Calculations on CH₂CNH_ads on platinum (111) with r2SCAN+rVV10//rev-vdW-DF2 (remark: the same calculation in rev-vdW-DF2 missed its lab check on binding energies) yield an adsorption free energy in the harmonic approximation at 200 °C and 10 Pa of -0.99 eV, an adsorption free energy in the harmonic approximation at 300 °C and 10 Pa of -0.70 eV and an adsorption free energy in the harmonic approximation at 400 °C and 10 Pa of -0.42 eV.

Calculations on zinc blende AlN with B on 12.5% of the cation sites and Gd on 12.5% of the cation sites (stress-free, one quasi-random Al36B6Gd6N48 cell) with r2SCAN+rVV10 yield an effective coordination number of N of 2.9 and a d_mean(N), bond length of 1.792 Å.

Calculations on the Be(Ga)-Ti(Ga) associate in beta-gallium oxide (charge 0, at a 4-fold site of Ga and a 6-fold site of Ga, C1 symmetry, local vibrational mode: the only one) with DFT-r2SCAN (remark: may lie within the host's longitudinal optical band) yield a fractional contribution of the defect's beryllium atom to the kinetic energy of the mode of 0.58, a mode kinetic energy fraction on O at 1.62 Å from the defect's Be of 0.12 and a mode kinetic energy fraction on O at 1.63 Å from the defect's Be of 0.10.

Calculations on a shorted capacitor of polar (Pca21) Hf0.5Zr0.5O2 (001) between Mo(110) electrodes (8 cation planes thick, ordered alloy, bcc Mo strained to fit the film, single domain, polarization counted from cubic fluorite, with Ge in place of all the outermost cations at its top interface, polarized away from the top interface) with PBEsol with a finer k-mesh on r2SCAN+rVV10 geometries (remark: the same calculation in HSE06 missed its lab check; an interface reacted; the film became distorted at an interface) yield an electron barrier Φ_e at the interface with negative bound polarization charge of 2.39 eV, a conduction-band offset from the electrode Fermi level (P toward the interface) of 1.25 eV, a p-type Schottky barrier with polarisation pointing away from the interface of 1.67 eV and a p-type SBH (polarization into the interface) of 2.82 eV.

Calculations on an ordered monolayer of the carboxylic acid C8H8O2 (R-COOH → RCOO* + ½ H2, R = benzyl) on bare Rh(111) with optB88-vdW on rev-vdW-DF2 geometries (remark: not checked against measurements; a small difference, which magnifies errors) yield an energy change per molecule added on taking the packing density from 3.22 to 4.02 per nm² (negative if energy is released) of -1.7 eV and an energy change per molecule added on taking the packing density from 4.02 to 4.60 per nm² (negative if energy is released) of 0.0 eV.

With r2SCAN+rVV10, we obtain for the reaction Ge-S + NH3 → Ge-NH2 + H-S of one molecule with one Ge-S bond in amorphous GeS2 (at one 2.21 Å bond picked as typical, with the attacked Ge bonded to 4 S, and the leaving S to 2 Ge at an angle of 99° to the bond, with the molecule beside it, before it reacts) (remark: a learned potential made the glass) a r(Ge_attacked–S_leaving) of 2.24 Å, a r(Ge_attacked–N_molecule) of 2.28 Å, a distance between the attacking molecule's nitrogen and the transferring hydrogen of 1.03 Å and an internuclear distance r from the migrating H to the leaving-group S of 2.96 Å.

With DD-r2SCAN, we obtain for N on O's site next to a vacancy of O in bixbyite In2O3 (Ia-3) (net spin 1 μB at charge +2 and 0 μB at charge +1, in a metastable form at charge +1) (remark: one charge is never the lowest (negative U); the host also self-traps holes; such values missed their lab check) a PL band width W(0 K) for hole capture by the +1 state of 0.43 eV.

With HSE06 on r2SCAN geometries, we obtain for substitutional Au on the Ge site at the 30° Shockley partial dislocation in germanium (Fd3̄m, no. 227) (Burgers vector 1/6⟨112⟩, line along ⟨110⟩, glide plane (111), core structure: glide set, with its core atoms paired along the line, one defect per 16.1 Å of line) (remark: the same calculation in r2SCAN missed its lab check in Si; an electronic state is unsure) a segregation energy to the dislocation for charge state -1, sign chosen so that positive means attraction of 1.45 eV.

Calculations on the reaction Si-O + H2 → Si-H + H-O of one molecule with one Si-O bond in Hf₂Si₂O₅N₂ (amorphous) (local geometry of one bond chosen for a low-lying saddle point: length 1.64 Å, target Si attached to 3 O and 1 N, departing O attached to 1 Si and 2 Hf at 90° and 138° relative to the bond) with PBE0-D3(BJ) on r2SCAN+rVV10 geometries (remark: the same calculation in r2SCAN+rVV10 missed its lab check on reaction energies; a learned potential made the glass; other bonds change too; the search is unsure in glasses with a metal; the attacked bond doesn't fully break) yield a reaction energy ΔE referenced to the isolated molecule and the bare glass, negative if favorable of 0.90 eV.

Calculations on an H atom (neighbours Zn at 1.78 Å (which has 4 O), In at 1.92 Å (4 O), Zn at 2.00 Å (3 O); nearest O at 2.51 and 2.66 Å) at an O vacancy holding two H (charge +2; as one H on metal and a hydroxyl; the missing O was bonded to 2 In and 2 Zn; nearest metals In at 1.9 Å, Zn at 2.1 Å, Zn at 2.2 Å, Ga at 3.1 Å and In at 3.2 Å) in amorphous oxide with a metal composition of In:Ga:Zn = 1:1:4 with DFT-r2SCAN (remark: such values missed their lab check, which had only other elements; a learned potential made the glass; the sign means little, as η is near 1) yield a C_Q (e²qQ/h) of ²H of 0.040 MHz and a quadrupolar asymmetry parameter η_Q of 0.96.

With CCSD(T)//ωB97X-D3(BJ), we obtain for gaseous AuCl(PMe3) (name: chloro(trimethylphosphine)gold) (remark: not checked against measurements; the ion is at best metastable) an anion vertical detachment energy (anion consists of loosely bound fragments) of 2.63 eV.

With RPBE ΔSCF on r2SCAN+rVV10 geometries, we obtain for a Cl atom (bonded to 3 Ta of the surface) of reacted SiMe3Cl (split into C3H9Si (on Ta) and Cl (on Ta)) on pristine Ta(110) (surface coverage 0.81 nm⁻²) (remark: its lab check passed, but had no case like this; other products may be lower) a binding energy of the Cl 2p3/2 photoemission line (zero at the Fermi level, calibrated using one measured line) of 199.81 eV.